First-principles data

We ran r2SCAN-D4/SMD//B3LYP-D4 on the reaction of HCl with the titanium silicate model compound Ti(OH)₃-OSi(OH)₃ to break the Ti–O bond under aqueous conditions (via initial addition of the incoming ligand to the metal, 1 M etchant as a preformed complex, 3 added explicit waters) (remark: this method missed its lab check; the metal has fewer neighbors than in many solids, so may react far more easily than its film; the metal may hold too few waters; ωB97M-V's barriers on metals are below measured ones; forms with a further bridge, which can be much lower, were left out) and found that its Gibbs free energy barrier at 25 °C (largest rise from the reactants or any preceding minimum) is 34.1 kJ/mol and its log10 of the per-bond transition state theory rate in s⁻¹ at 25 °C with 1 M preformed etchant complex is 6.8. When H₃O⁺-assisted Si–O bond scission by HF in the aluminum silicate cluster Si(OH)₃-OAl(OH)₂(H₂O) in water (microsolvated by 3 additional H2O, c(preassociated etchant) = 1 mol/L, competing associative path, not the lowest path found) is calculated with LC-ωPBE-D3(BJ)/SMD//B3LYP-D4 (remark: this method missed its lab check; the metal has fewer neighbors than in many solids, so may react far more easily than its film; the metal may hold too few waters; forms with a further bridge, which can be much lower, were left out), the Gibbs free energy barrier at 25 °C (largest rise from the reactants or any preceding minimum) is 61.7 kJ/mol. We ran PBE0-D3(BJ)/SMD//B3LYP-D4 on Si–N acid hydrolysis with H₃O⁺(aq) at Si(OH)₂-NH in cyclo-Si(OH)₂NH(SiH₂NH) (Si3N4 cluster model) (3 additional explicit water molecules, 1 M etchant, associative pathway, not the lowest path found) (remark: this method missed its lab check; the vibrations don't confirm a saddle; ωB97M-V's Si-N barriers are far below those from measured etch rates) and found that its Gibbs free energy barrier at 25 °C (largest rise from the reactants or any preceding minimum) is 14.3 kJ/mol. When the wet-etch reaction in which aqueous OH⁻ breaks the Si-Si bond of silicon modeled as a SiH(SiH₃)F-SiH₃ cluster (3 additional explicit water molecules, 1 M etchant, associative pathway, not the lowest path found) is calculated with r2SCAN-D4/SMD//B3LYP-D4 (remark: this method missed its lab check), the Gibbs free energy barrier at 25 °C (largest rise from the reactants or any preceding minimum) is 33.9 kJ/mol. We ran ωB97M-V/SMD//B3LYP-D4 on the aqueous cleavage of the Si-N bond of Si(NHSiH3)2(OH)-NHSiH3 (a cluster model of silicon nitride) by HF2⁻ (3 further explicit waters, etchant at 1 mol/L, associative path) (remark: this method missed its lab check; ωB97M-V's Si-N barriers are far below those from measured etch rates) and found that its Gibbs free energy barrier at 25 °C (largest rise from the reactants or any preceding minimum) is 53.8 kJ/mol, its log10 of the pseudo-first-order Eyring rate constant per bond in s⁻¹ at 25 °C and 1 mol/L etchant is 3.4 and its log10 of the dilute-limit bimolecular TST rate constant per bond in M⁻¹ s⁻¹ at 25 °C is 3.4. When the rupture of the Si–N linkage of Si(NH₂)₃–N(SiH₃)₂ (a molecular model of silicon nitride) on reaction with the F⁻ ion in water (associative pathway, 3 additional explicit waters, etchant concentration 1 mol/L) is calculated with ωB97M-V/SMD//B3LYP-D4 (remark: this method missed its lab check; ωB97M-V's Si-N barriers are far below those from measured etch rates), the Gibbs free energy barrier at 25 °C (largest rise from the reactants or any preceding minimum) is 85.8 kJ/mol, the log10 of the pseudo-first-order Eyring rate constant per bond in s⁻¹ at 25 °C and 1 mol/L etchant is -2.2 and the log10 of the dilute-limit bimolecular TST rate constant per bond in M⁻¹ s⁻¹ at 25 °C is -2.2. We ran PBE0-D3(BJ)/SMD//B3LYP-D4 on the aqueous cleavage of the Si-Si bond of Si(OSiH3)(SiH3)(OH)-SiH3 (a cluster model of silicon with oxygen) by water (in neat water with 3 additional explicit waters, associative route) (remark: this method missed its lab check) and found that its Gibbs free energy barrier at 25 °C (largest rise from the reactants or any preceding minimum) is 82.4 kJ/mol and its log10(k_Eyring/s⁻¹) per bond at 25 °C in pure water is -1.6. When the aqueous cleavage of the Hf-O bond of Hf(OH)2F-OHf(OH)3 (a cluster model of HfO2) by H2O2 (keeping its O-O bond) (3 further explicit waters, etchant at 1 mol/L, a path on which the metal first binds the new group) is calculated with r2SCAN-D4/SMD//B3LYP-D4 (remark: this method missed its lab check; the metal has fewer neighbors than in many solids, so may react far more easily than its film; the metal may hold too few waters; ωB97M-V's barriers on metals are below measured ones; forms with a further bridge, which can be much lower, were left out), the Gibbs free energy barrier at 25 °C (largest rise from the reactants or any preceding minimum) is 49.2 kJ/mol and the log10 of the pseudo-first-order Eyring rate constant per bond in s⁻¹ at 25 °C and 1 mol/L etchant is 4.2. When the Si–Si bond-breaking reaction of F⁻ with Si(GeH₃)(SiH₃)(OH)-SiH₃, a cluster model for SiGe, in water (3 additional explicit water molecules, 1 M etchant, associative pathway, not the lowest path found) is calculated with LC-ωPBE-D3(BJ)/SMD//B3LYP-D4 (remark: this method missed its lab check), the Gibbs free energy barrier at 25 °C (largest rise from the reactants or any preceding minimum) is 95.3 kJ/mol. We ran LC-ωPBE-D3(BJ)/SMD//B3LYP-D4 on the aqueous cleavage of the Si-N bond of SiH(OH)2-NHSiH3 (a cluster model of silicon nitride) by HF2⁻ (3 further explicit waters, etchant at 1 mol/L, an alternative to the lowest path found, associative path) (remark: this method missed its lab check; ωB97M-V's Si-N barriers are far below those from measured etch rates) and found that its Gibbs free energy barrier at 25 °C (largest rise from the reactants or any preceding minimum) is 66.3 kJ/mol. We ran ωB97M-V/C-PCM//B3LYP-D4 on the H₂O₂-induced oxidation in water of the Si–Ge linkage in a SiH(GeH₃)(SiH₃)–GeH₃ cluster representing SiGe (microsolvated by 3 additional waters, etchant at 1 mol L⁻¹, alternative to the lowest-energy path found, oxidation in a single step) (remark: this method missed its lab check; ωB97M-V's barriers for Ge and SiGe are far above those from measured etch rates) and found that its Gibbs free energy barrier at 25 °C (largest rise from the reactants or any preceding minimum) is 158.8 kJ/mol. We ran ωB97M-V/SMD//B3LYP-D4 on the aqueous cleavage of the Ge-O bond of Ge(OH)3-OSiH3 (a cluster model of SiGe's oxide) by acid hydrolysis with H3O⁺ (3 further explicit waters, etchant at 1 mol/L, associative path) (remark: this method missed its lab check; probably too high, as the hydronium must stay beside the bond) and found that its Gibbs free energy barrier at 25 °C (largest rise from the reactants or any preceding minimum) is 59.4 kJ/mol, its log10 of the pseudo-first-order Eyring rate constant per bond in s⁻¹ at 25 °C and 1 mol/L etchant is 2.4 and its log10 of the dilute-limit bimolecular TST rate constant per bond in M⁻¹ s⁻¹ at 25 °C is 2.4.